Calculated properties

* LiSrTiH6 [F-43m], -2% uniaxial strain along [111]: AM05 calculated Eg 0.0 eV
* AlB3N4 [C2/m], at 4 GPa: PET-OMAD-S+D3(BJ) (machine-learned potential) atomic volume 9 Å^3/atom